Computed values

At the r2SCAN level, jeremejevite (Al₆(BO₃)₅F₃) shows an electrons per atom (filled shells, Al 3p) of 0.7, a band centre from the valence band top (filled shells, Al 3p) of -4.28 eV, an electrons per atom (filled shells, B 2p) of 1.0, a band centre from the valence band top (filled shells, B 2p) of -4.36 eV, an electrons per atom (filled shells, O 2p) of 5.0 and a band centre from the valence band top (filled shells, O 2p) of -2.88 eV.
According to r2SCAN, HfNi₇ (space group Fm3̄m) has a field gradient Vzz (Hf) of 0.00 ×10²¹ V/m².
At the HSE06 level, K₃CuO₃ (space group P1̄) shows a computed band gap of 2.68 eV.
At the r2SCAN+rVV10 level, RbRuH₂Cl₈ (space group P1̄) shows a distance to the next valence band of its spin of 0.00 eV.
At the r2SCAN+rVV10 level, BaHgGa2Cl8 (space group R-3) shows a nearest neighbours (Ga–Cl) of 2.13 Å, a nearest neighbours (Ba–Cl) of 3.10 Å and a nearest neighbours (Hg–Cl) of 3.57 Å.
At the r2SCAN level, BaNi₂Ge₂ (space group Cmcm) shows a quadrupole coupling size (Ni) of 11.9 MHz, a highest NQR line (Ni) of 6.01 MHz, a field gradient Vzz (Ge) of 10.2 ×10²¹ V/m², a field gradient's asymmetry (Ge) of 0.42, a quadrupole coupling size (Ge) of 48.5 MHz and a highest NQR line (Ge) of 7.97 MHz.
At the r2SCAN+U level, TlCuOsO5 (space group C2/c) shows a mean Bader charge (Tl) of 1.12 e, a mean Bader charge (Cu) of 1.08 e, a mean Bader charge (Os) of 2.70 e and a mean Bader charge (O) of -0.98 e.
At the r2SCAN level, CaCo₄B₄ (space group P4₂/n) shows a resistivity times mean free path along worst axis of 83.0 ×10⁻¹⁶ Ω m² and a spin polarisation of current of -11 %.
At the r2SCAN+rVV10 level, C14H12Br2CoO6 (space group C2/c) shows a nearest neighbours (H–O) of 0.98 Å, a nearest neighbours (H–C) of 1.08 Å, a nearest neighbours (C–O) of 1.25 Å, a nearest neighbours (C–C) of 1.37 Å, a nearest neighbours (C–Br) of 1.90 Å and a nearest neighbours (Co–O) of 2.01 Å.
At the r2SCAN level, Pt3Zn3Ga (space group R-3m) shows a mean Bader basin volume (Pt) of 20.3 Å³, a mean Bader basin volume (Zn) of 12.0 Å³ and a mean Bader basin volume (Ga) of 12.8 Å³.
At the r2SCAN level, WCoP2 (space group P63/mmc) shows a reflectance (450 nm) of 48 %, a reflectance (550 nm) of 45 %, a reflectance (633 nm) of 49 % and a reflectance (650 nm) of 49 %.
According to r2SCAN+rVV10, La₈SiBi₅ (space group I4̄) has a bulk modulus of 49 GPa.
At the r2SCAN level, Ba2Au3GaGe4 (space group P-4m2) shows a permittivity at 633 nm (ε1) of -2.2 and a permittivity at 633 nm (ε2) of 15.
At the r2SCAN level, ε-niobium nitride shows an absorption of a small sphere in water (400 to 700 nm) of 6.9 μm²/μm³ and an absorption of a small sphere in water (700 to 1350 nm) of 1.7 μm²/μm³.
At the r2SCAN+rVV10 level, Cs₃LaBr₆ (space group C2/c) shows a band centre from the valence band top (filled shells, Br 4p) of -0.92 eV.
At the r2SCAN level, RbBeTiS₃ (space group Cmcm) shows a nearest neighbours (Be–S) of 2.09 Å, a nearest neighbours (Ti–S) of 2.50 Å and a nearest neighbours (Rb–S) of 3.31 Å.
According to r2SCAN+rVV10, RbAcMnSe₃ (space group P2₁/m) has an electrons per atom (filled shells, Rb 4p) of 6.0, a band centre from the valence band top (filled shells, Rb 4p) of -10.31 eV, an electrons per atom (filled shells, Mn 3d) of 5.4, a band centre from the valence band top (filled shells, Mn 3d) of -2.56 eV, an electrons per atom (filled shells, Ac 6d) of 1.8 and an electrons per atom (filled shells, Ac 5f) of 0.5.
At the r2SCAN+U level, CoMnSc₂O₆ (space group P2₁/c) shows an electron density of states mass of 5.6 m_e, an effective density of conduction states at 300 K of 3.3e+20 per cm³, a distance to the next conduction band of its spin of 0.00 eV, a distance to the conduction bottom of the other spin of 0.70 eV, a hole mass of 1.8 m_e and a hole density of states mass of 2.4 m_e.
At the r2SCAN level, Cm₃SiS₆Cl (space group P2₁) shows an energy above hull of 19 meV/atom, a cohesive energy of 5.08 eV/atom, a density of 6.67 g/cm³, a net moment of 0.00 μB per formula unit and a formation energy with spin-orbit coupling of -1.878 eV/atom.
According to r2SCAN shifted to the HSE06 gap + spin-orbit coupling, Ca₂PbSnCl₈ (space group P2/m) has an onset of direct absorption at 1 per μm of 3.88 eV, a computed onset above band gap of 0.33 eV, an onset of direct absorption at 10 per μm of 4.49 eV, a direct absorption at 589 nm of 0.00 per μm and an efficiency of an ideal solar cell 0.5 μm thick by direct absorption of 0.2 %.
According to r2SCAN, Sr₃Al₂Sn₂ (space group Immm) has a unscreened plasma energy of free electrons of 2.30 eV, a least unscreened plasma energy over polarisations of 0.90 eV, a lowest plasmon of 0.64 eV, an interband onset of 0.67 eV, a width of clear window above plasmon of 0.03 eV and a sunlight absorbed by an opaque piece of 57 %.
According to r2SCAN, Pd4Au3Ge (space group I4/mmm) has an absorption of a small sphere in water (400 to 700 nm) of 20 μm²/μm³ and an absorption of a small sphere in water (700 to 1350 nm) of 4.5 μm²/μm³.
According to r2SCAN, PtAu5Zn6 (space group Immm) has a wavelength (dip in reflectance) of 470 nm and a reflectance (dip in reflectance) of 55 %.
At the r2SCAN shifted to the HSE06 gap level, Cs2RbAsO4 (space group Imm2) shows an onset of direct absorption at 1 per μm of 5.49 eV, a computed onset above band gap of 0.75 eV, an onset of direct absorption at 10 per μm of 6.28 eV, a direct absorption at 589 nm of 0.00 per μm and an efficiency of an ideal solar cell 0.5 μm thick by direct absorption of 0.0 %.